Calculated properties

| Formula | Space group | Case | Method | Remark | Result |
|---|---|---|---|---|---|
| ordered Ga<sub>0.5</sub>Al<sub>0.5</sub>Te | Cmc2<sub>1</sub> | neutral vacant Al site (VAl) | r2SCAN+rVV10 | - | net moment change per monovacancy (ΔM<sub>vac</sub>) 0.74 μ_B |
| AlFeNa<sub>2</sub>O<sub>4</sub> | C222<sub>1</sub> | - | r2SCAN+U | - | average volume per atom 13 Å³ per atom |
| Hf<sub>3</sub>Rb<sub>4</sub>Te<sub>8</sub> | R-3m | - | r2SCAN+rVV10 | - | ΔE<sub>f</sub> -1.1 eV per atom |
| Be<sub>3</sub>HgTe<sub>6</sub>Zn<sub>2</sub> | Pmc2<sub>1</sub> | - | r2SCAN | - | ΔE<sub>f</sub> -0.4 eV per atom |
| HfIr<sub>4</sub>Mg<sub>2</sub>Zr | P4/mmm | - | r2SCANh | - | D<sub>calc</sub> 14.11 g cm⁻³; formation energy with respect to competing phases 0 meV/atom |
| Ni7IrAs7TeSe8 | P1 | (100) surface, slab: large | BEEF-vdW, on RPBE's structures | - | adsorption energy ΔE_H calculated with the BEEF-vdW functional -0.26 eV |
| Hf7Pd35Te12 | C2/m | (010) surface | r2SCAN | - | H<sub>2</sub>S adsorption energy ΔE<sub>ads</sub> in the molecular state from r2SCAN -0.20 eV |
| Cs2MgTe2 | P42/mcm | - | r2SCAN with spin-orbit coupling | - | VBM spin splitting (r2SCAN) 0.000 meV; r2SCAN k-linear spin-splitting coefficient at the VBM 0.00 eV Å; proportion of Rashba-type spin texture at the VB edge calculated with r²SCAN 0.00 %; conduction-band-edge spin splitting calculated with r²SCAN 0.000 meV; CBM k-linear spin-splitting strength (r2SCAN+SOC) 0.00 eV Å |
| CaCoO<sub>8</sub>P<sub>2</sub>Sr | P-1 | - | r2SCAN+U | - | shear modulus μ 39 GPa; Young's modulus 102 GPa |
| CoIr<sub>3</sub>W<sub>4</sub> | Pmm2 | - | r2SCAN | - | D<sub>calc</sub> 19.64 g cm⁻³; formation energy with respect to competing phases 69 meV/atom; energy of cohesion 7.40 eV per atom; DOS at the Fermi level 0.61 per eV per atom |
| Br<sub>4</sub>CsPr | P4/nbm | - | r2SCAN+rVV10 | or more | largest principal effective mass of holes 50 mₑ |
| (001)-oriented BiPd<sub>8</sub>S surface | I4/mmm | - | r2SCAN+rVV10 | - | work function Φ 5.2 eV |
| CHgTa<sub>2</sub> | P-3m1 | - | PBEsol | - | shear modulus μ 88 GPa; Young's modulus 230 GPa |
| Sc4Zr5C8 | P-1 | - | r2SCAN | - | bulk modulus B<sub>0</sub> 158 GPa |
| Ni<sub>3</sub>Si<sub>8</sub> | P-3m1 | - | r2SCAN | - | D<sub>calc</sub> 4.04 g cm⁻³; energy of cohesion 4.90 eV per atom; DOS at the Fermi level 0.209 per eV per atom |
| Hf4TaC4N | I4/m | (001) surface | r2SCAN | - | work function Φ 3.2 eV |
| CaIMgP | P-3m1 | - | HSE06 | - | calculated energy gap 2.7 eV |
| GaO<sub>6</sub>RhTe | P4<sub>2</sub>nm | - | r2SCAN | - | bulk modulus B<sub>0</sub> 224 GPa |
| Zn3In2O6 | R3m | - | r2SCAN | - | ΔE<sub>f</sub> -1.6 eV per atom |
| AlB<sub>6</sub>EuO<sub>18</sub>Sr<sub>5</sub>Y | P1 | - | r2SCAN | - | ΔE<sub>f</sub> -3.1 eV per atom |
| ordered Ge<sub>0.75</sub>Si<sub>0.25</sub>O<sub>2</sub> | Cmmm | - | r2SCAN | - | net spin moment 0.0 μB per atom |
| Mg<sub>15</sub>O<sub>20</sub>TiV<sub>4</sub> | P2<sub>1</sub>/m | - | r2SCAN+U | the magnetic order is undecided | net spin moment 0.1 μB per atom |
| (01-1)-oriented nickel dinitrate surface | P-1 | - | r2SCAN+U+rVV10 | - | VBM depth below vacuum 7.5 eV |
| NaPb3SnV3O12 | P-3 | - | HSE06 | - | calculated smallest valence-to-conduction band separation at the same k-point 3.41 eV; D<sub>calc</sub> 5.55 g cm⁻³; formation energy with respect to competing phases 30 meV/atom |
| (105)-oriented B<sub>2</sub>LaRh<sub>2</sub> surface | I4/mmm | - | PBEsol | - | surface energy 1.8 J/m² |
| Ca<sub>4</sub>N<sub>4</sub>Zr | C2/c | - | r2SCANh | - | calculated energy gap 2.4 eV |
| Re<sub>3</sub>RuTi<sub>5</sub> | I4mm | - | r2SCAN | - | D<sub>calc</sub> 10.93 g cm⁻³; formation energy with respect to competing phases 36 meV/atom; energy of cohesion 6.30 eV per atom; DOS at the Fermi level 0.63 per eV per atom |
| Ag2HgSiTe3Se | Cm | interstitial H | r2SCAN+rVV10, against HSE06's band edges | - | energy separation between the deepest defect level and the nearest band edge 0.42 eV; donor energy level below the bottom of the conduction band 0.51 eV; acceptor CTL w.r.t. VBM 0.42 eV; H⁺ interstitial formation energy at the valence band edge 1.05 eV |
| AlInO<sub>3</sub> | P6<sub>3</sub>/mmc | interstitial H atom (H<sub>i</sub>) | derived from HSE06, and from the study of a defect (r2SCAN, against HSE06's band edges) | - | energy of formation of singly positively charged hydrogen with the Fermi energy at the hydrogen donor level 2.33 eV |
| AsHfIr | P-62m | - | r2SCAN | - | ΔE<sub>f</sub> -0.8 eV per atom |
| CdIn<sub>6</sub>P<sub>8</sub>Sn | F-43m | - | a learned potential, on slabs that it relaxed and DFT didn't | - | average surface energy of the equilibrium crystal shape from slabs relaxed with a machine-learned potential rather than DFT 0.85 J/m²; Wulff area fraction of the main facet family from slabs relaxed with a machine-learning potential but not with DFT 90 %; Wulff shape flatness (MLIP-relaxed slabs, no DFT relaxation) 1; elongation of the Wulff polyhedron based on surface slabs relaxed by a machine-learned force field instead of DFT 1; Wulff particle sphericity Ψ (surface slabs relaxed by a machine-learning force field, not DFT) 0.93 |
| Cu<sub>23</sub>Y<sub>6</sub> | Fm-3m | interstitial H atom (H<sub>i</sub>) | r2SCAN | in a cell of 29 atoms | E<sub>bind</sub> (single H interstitial) 0.86 eV; relaxation volume of one H interstitial -2.2 Å³ |